First-principles data

Crystal; Symmetry; Case; Functional; Remark; Result
SnPb3MgS5; R3m; -; TASK; -; CBM effective mass 0.30 m₀
RuZn3; Pmmm; -; HSE06 hybrid DFT; -; "electronic density of states near the Fermi level (within about 0.2 eV) 0.442 states/eV per atom; mean Fermi velocity ⟨vF⟩ 6.062 10⁵ m/s"
indium niobate; P2_12_12; -; r2SCAN meta-GGA; -; "volumetric mass density 6.190 g cm⁻³; avg. NN distance rNN 2.002 Å; unit-cell parameter a 4.812 Å; b-axis lattice constant 5.168 Å; c-axis lattice parameter 5.861 Å; mean distance d_avg of the 6 nearest atoms from the In site 2.184 Å"
tantalum monohydride; Cccm; -; vdW-DF3-opt2; -; V/N 10.2 Å3/atom
Al4N2PAs; Cm; -; r2SCAN meta-GGA; -; mean nearest-neighbour (NN) separation for aluminum 1.988 Å
ZnCs2GeCl6; Fm-3m; -; HISS; doubtful: the cell's symmetry or starting geometry may have kept it from a lower structure; "calculated minimum direct band gap 4.089 eV; hole eff. mass (directional harmonic avg.) 0.630 m₀"
RbNaMg2P2; P4mm; -; MS1; -; calculated energy gap 1.81 eV
SnGe; C2/m; 2 GPa; GFN1-xTB (tight binding); without LO-TO splitting; top zone-centre optical mode 280 cm⁻¹